Simulation summary

formula	space group	functional	incompressibility [GPa]
TiCr<sub>2</sub>Ge<sub>6</sub>	C222	SevenNet-l3i5 (machine-learned potential)	119